Simulation summary

alpha-TeO$_{2}$, Cl interstitial defect (Cl$_\text{i}$) by hybrid DFT (HSE06) (remark: this charge state isn't settled) → r$_{min}$(Cl–O), charge state q = +3 1.65 Å
Ga-Zn-O in the amorphous phase (Ga:Zn at. ratio 1:5), Zn atom (bonded to 5 O; 3.50 Å from the defect) at an O vacancy with one H 2.4 Å away (charge -1; as H on metal; the missing O was bonded to 4 Zn; the metals nearest to the vacant site are Zn at 1.6 Å, Zn at 1.6 Å, Zn at 1.8 Å, Zn at 2.3 Å and Zn at 3.2 Å) by DFT (r2SCAN) (remark: not checked against measurements; a learned potential made the glass; the structure isn't a minimum in HSE06; it may ionize in a larger cell; metals trap two of the electrons, and in HSE06 such forms are almost never as stable as charge +1; without the cell's charged background, about 0.2 eV higher per unit of positive charge; with the core hole its sign may differ) → Zn 1s XPS binding energy shift (initial-state approximation) referenced to the mean of all Zn sites in the defect-free film -0.12 eV, initial-state ΔBE(Zn 1s) vs. the same atom without the defect -0.29 eV
the reaction Ti(CH3)2Cp2* → Ti(cyclo[CCHCHCHCH])(CH3)2(Cp)* + H* on Si-terminated C54-TiSi2(111) precovered with 8.8 Si per nm², 1.82 nm² cell by r2SCAN+rVV10//rev-vdW-DF2 (remark: the same calculation in rev-vdW-DF2 missed its lab check on clean surfaces' barriers; the search may have missed a lower arrangement of the layer; the clean surface was searched harder than the layer) → ΔE$_{a}$,app (covered − clean), with gas-phase reference states -0.24 eV
AlH$_{2}$F(ads) → AlHF(ads) + H(ads) on Al-terminated Ni$_{2}$Al$_{3}$(10-11) by rev-vdW-DF2 (remark: this method puts whole depositions too far uphill) → ΔE of reaction with adsorbates at infinite separation 0.09 eV
Mo-on-Mo(321) thermal ALD with a Mo(EtPh)2 dose ahead of each HCOOH dose, doses: 10 Pa for 2 s then 100 Pa for 10 s, with 5 s purges, PhEt: ethylbenzene by a mean-field microkinetic model on r2SCAN+rVV10//rev-vdW-DF2 (worse than guessing on published processes) (remark: this model missed its lab check; every site acts as a step edge in the model; the precursor already loosens a ligand as it lands; the model has no sink for the precursor's carbon, so any that stays limits growth; saturation is unsure, as dense layers rebuild the surface) → ALD window start temperature (temperature scan 50 to 400 °C) 375 °C
polar orthorhombic (Pca21) HfO$_{2}$ with Ba on 6.25% of the cation sites and compensating vacancies on 3.12% of the O sites, film orientation (111), biaxial strain +2%, alloy model: one Hf$_{30}$Ba$_{2}$O$_{62}$ SQS, domain state: single, tensor axes: 1 = long axis, 3 = P direction from the fluorite reference by r2SCAN+rVV10 (remark: not checked against measurements) → piezoelectric tensor element e31 -1.59 C/m², piezoelectric tensor element e32 -2.06 C/m², piezoelectric tensor element e15 -0.07 C/m², piezoelectric tensor element e24 0.44 C/m²
elementary step SiH$_{3}$Cl* → SiH$_{2}$Cl* + H* on the Co/Si-terminated CoSi(100) surface precovered by 2.6 acac nm⁻², 1.56 nm² cell, acac: acetylacetonate by rev-vdW-DF2 (remark: the barrier may be too high, as the path starts above the reactants' lowest state) → Si-H bond length in the transition state (breaking bond) 2.12 Å, rigid-slab imaginary frequency at the first-order saddle point, given as a positive number 320 cm⁻¹, net adsorbate charge at the transition state from Bader analysis -0.27 e, ZPE correction to the forward barrier -0.03 eV
a-AlOF, ligand transfer F* + HCOOH → HCOO* + HF, which hands HCOO to a top Al atom (originally bonded to 4 F and 2 O), cell area 1.39 nm² by RPBE//r2SCAN+rVV10 (remark: r2SCAN+rVV10 missed its lab check on barriers; a higher saddle may lie on the way; one site of one small amorphous model; other bonds change too; the barrier may be largely the molecule's release from another site; the starting site has a lower form) → E$_{a}$ from the adsorbed state 2.73 eV
Al(CH3CH(CH2)CH3)2Cp adsorbed on Al/Cu-terminated η2-CuAl(001) (axes b < c < a) by rev-vdW-DF2 (remark: this method missed its lab check; an adsorbate's ring lies on the surface, and has nearly left its metal) → formation energy relative to gas-phase Al(CH$_{3}$CH(CH$_{2}$)CH$_{3}$)2Cp -1.76 eV, formation energy w.r.t. Al(s) + CH$_{4}$(g) + H$_{2}$(g) 9.14 eV
clean RuO$_{2}$(110) surface, ordered monolayer of the amine C4H11N (R-NH2 → RNH2*, R = butyl), Γ = 5.1 molecules nm⁻², 2/cell by r2SCAN+rVV10 on rev-vdW-DF2 geometries (remark: this kind of calculation missed its lab check; r2SCAN+rVV10's magnetism here may be an artefact; such changes were mostly too negative; without spin, though the layer may be magnetic) → ΔΦ -2.77 eV
the reaction Ir(EtCp)(cod)* → Ir(cyclo[CH2CH2CHCHCH2CHCHCH])(EtCp)* + H* on Ir(100), cod: 1,5-cyclooctadiene by RPBE//rev-vdW-DF2 (remark: this method puts whole depositions too far uphill; an adsorbate's ring lies on the surface, and has nearly left its metal) → ΔE of reaction with adsorbates at infinite separation -1.55 eV
clean Cu(111), N atom (bonded to 2 C and Si, and to Cu of the surface) of intact adsorbed SiH2(NMe2)2, areal coverage of 1.14 per square nanometer by r2SCAN ΔSCF on r2SCAN+rVV10 geometries (remark: not checked against measurements) → core-level N 1s binding-energy shift (relative to N bonded to 2 C and Si in gaseous SiH2(NMe2)2, after adding the adsorbate-free surface's work function) -0.24 eV, initial-state part of the N 1s shift (relative to N bonded to 2 C and Si in gaseous SiH2(NMe2)2, after adding the adsorbate-free surface's work function) 2.33 eV, final-state (screening) part of the N 1s shift (relative to N bonded to 2 C and Si in gaseous SiH2(NMe2)2, after adding the adsorbate-free surface's work function) -2.57 eV
Zn_5 cluster adsorbed on bare tetragonal W$_{2}$N(001) adopting the β-Mo$_{2}$N structure, prior to any reaction with the substrate by DFT-PBEsol (remark: the same calculation in r2SCAN+rVV10 missed its lab check; the surface is metastable, as it has a lower form) → relative energy of the upright or heaped isomer with respect to the flat-lying isomer 1.68 eV
amorphous In-Zn oxide (In:Zn = 1:2), O atom (bonded to 4 Zn; 3.96 Å from the defect) at an O vacancy (charge +2; the missing O was bonded to 3 Zn; nearest metals Zn at 2.1 Å, Zn at 2.2 Å, Zn at 2.8 Å, Zn at 2.8 Å and Zn at 3.2 Å) by DFT (r2SCAN) (remark: such values missed their lab check; a learned potential made the glass) → C_Q(¹⁷O) 1.63 MHz, quadrupole asymmetry parameter η 0.61
amorphous Al$_{2}$O$_{3}$ with 7.2 F/nm², ligand transfer F* + GaCl3 → Cl* + GaFCl2, which hands Cl to a top Al atom (originally bonded to 2 O and 2 F), cell area 1.11 nm² by ωB97M-V//r2SCAN+rVV10 (remark: r2SCAN+rVV10 missed its lab check on barriers; a higher saddle may lie on the way; a lower path may exist; one patch of a glass that a learned potential made; the surface is metastable, as it has a lower form) → E$_{a}$ from the adsorbed state 1.04 eV, ΔE$_{TS}$ (relative to the separated reactants) -0.48 eV, barrier for the reverse step, starting from the adsorbed products 0.01 eV, overall activation energy with desorption included, taken as the largest climb from any state to a later one 2.09 eV
HfO2 in Pca21, N on O's site next to interstitial H, charge +1, spin 1/2, on the O site with 3 Hf at a mean 2.10 Å, about C1 symmetry, nucleus: O with 3 Hf at 2.05 to 2.14 Å, 2.88 Å from the atom with the most spin by r2SCAN on HSE06 geometries (remark: this charge is never the stable one; the electron may be partly the host's own; in a test radical the isotropic part was over 25% off the all-electron value) → isotropic hyperfine interaction with the oxygen-17 nucleus -5.00 MHz, anisotropic part b of the ¹⁷O hyperfine interaction (A∥ = a$_{iso}$ + 2b) -4.87 MHz
2H-MoS2 (P63/mmc) with Se on 2.08% of the S sites (7.7×10²⁰ cm⁻³), bulk layered crystal, periodic array of neutral dopants, at the undoped r2SCAN+rVV10 lattice, no spin-orbit coupling by HSE06 on r2SCAN+rVV10 geometries (remark: this method missed its lab check) → calculated bandgap shift upon doping, measured between the host-like band edges -0.012 eV
interstitial F in amorphous Ga-Zn oxide (Ga:Zn = 5:1), mean over sites by HSE06 (relaxed in HSE06) + transition-state theory with r2SCAN prefactors (remark: a learned potential made the glass; not checked against measurements; a lower hop is often missed; one hop doesn't show how mobile it is) → decimal logarithm of the per-second rate for F hopping to another site over the lowest barrier, charge -1, at 100 °C 1.4, decimal logarithm of the per-second rate for F hopping to another site over the lowest barrier, charge -1, at 250 °C 4.6, decimal logarithm of the per-second rate for F hopping to another site over the lowest barrier, charge -1, at 400 °C 6.4
Ge(OH)$_{3}$-OSiH$_{3}$ + H2O (aqueous Ge–O cleavage, SiGe oxide cluster model), associative mechanism, in pure water, 6 extra water molecules treated explicitly by PBE0-D3(BJ)/SMD//B3LYP-D4 (remark: this method missed its lab check) → effective activation Gibbs energy at 25 °C (maximum rise above the lowest preceding minimum, reactants included) 41.6 kJ mol⁻¹, lg(k/s⁻¹) per bond from Eyring theory in pure H2O at 25 °C 5.5
gaseous NiF(iPr-amd), name: (N,N'-diisopropylacetamidinato)fluoronickel by binary-encounter-Bethe (BEB) theory on G0W0 levels//ωB97X-D3(BJ) (remark: not checked against measurements) → total electron impact ionisation cross-section at 70 eV 29.5 Å², total electron impact ionisation cross-section at 100 eV 29.7 Å², total electron impact ionisation cross-section at 200 eV 24.9 Å², total electron impact ionisation cross-section at 500 eV 15.4 Å², total electron impact ionisation cross-section at 1000 eV 9.59 Å²
amorphous Si$_{3}$N$_{4}$ with NH$_{2}$ and NH surface densities of 4.3 and 4.3 nm⁻², etch step (*N)3SiF + HCl(g) → (*N)2SiClF + *NH (HCl breaking the Si-N back bond), Si site with initial bond lengths Si-F 1.60 Å and Si-N 1.73, 1.76, 1.78 Å, breaking the 1.73 Å bond, 1.16 nm² cell by transition-state theory on r2SCAN+rVV10 (remark: this method missed its lab check on barriers; a higher saddle may lie on the way; a lower path may exist; its edge-sharing tetrahedra may be unusually reactive; one patch of a glass that a learned potential made; one site of one small amorphous model; the surface is metastable, as it has a lower form) → decadic logarithm of the barrier-crossing frequency per vacant site in s⁻¹ from the gas at 1 Torr and 250 °C -4.3, decadic logarithm of the barrier-crossing frequency per vacant site in s⁻¹ from the gas at 1 Torr and 600 °C -1.7
clean RuAl(110), etch step CH3Cl(g) → CH3 (on 1 Al and 2 Ru) + Cl (on 2 Ru) (CH3Cl breaking its C-Cl bond), cell area 1.00 nm² by r2SCAN+rVV10 (remark: r2SCAN+rVV10's magnetism here may be an artefact) → r(Cl-C) at the TS, bond broken 2.37 Å, lower bound for the TS imaginary mode (magnitude) 287 cm⁻¹
HfSiO$_{4}$ (amorphous), reaction Hf-O + H2S → Hf-SH + H-O of one molecule with one Hf-O bond, product state at one 2.09 Å bond chosen for a low-energy transition state, attacked Hf bonded to 6 O, leaving O bonded to 3 Hf at 97° and 151° to that bond by r2SCAN+rVV10 (remark: a learned potential made the glass; other bonds change too; the attacked bond doesn't fully break) → Hf(attacked)–O(leaving) distance 2.24 Å, distance of the molecule's sulfur atom from the attacked hafnium atom 2.77 Å, distance between the S of the molecule and the transferred H 2.00 Å, d(O_leaving–H_transferred) 1.02 Å
ordered Hf$_{0.5}$Zr$_{0.5}$O$_{2}$ in Pc, N interstitial defect (N$_\text{i}$), μ$_{tot}$(q = 0) = 1 μB, μ$_{tot}$(q = -1) = 0 μB by hybrid DFT (HSE06) (remark: such energies were too low in their lab check) → E$_{em}$ for electron capture at q = 0 (vertical, if radiative) 1.28 eV, vertical electron photoionization energy of the defect in charge state -1 4.70 eV